DFT results

compound & symmetry & system & functional & formation enthalpy [eV/atom] \\
\hline
HfTa2W4 & R-3m & no spin & r2SCAN & -0.03 \\
Fe4SnSe3S2 & P1 & - & r²SCAN+rVV10 & -0.42 \\
monoclinic magnesium indium antimonide (Mg₄In₁₄Sb₁₇) & Cm & - & r²SCAN+rVV10 & -0.23 \\
triclinic K₁₄AgBiO₄(PO₄)₄ & P1 & - & r2SCAN & -2.10 \\
monoclinic strontium vanadium silicide (SrV₃Si₂) & P2/m & - & r2SCAN & -0.46 \\
Zr2W3B3 & C2/m & no spin & r2SCAN & -0.55 \\
BaMn3FeF11 & P63 & - & r2SCAN & -3.08 \\
orthorhombic copper arsenide (Cu₃As₂) & Ibam & - & r²SCAN+rVV10 & 0.05 \\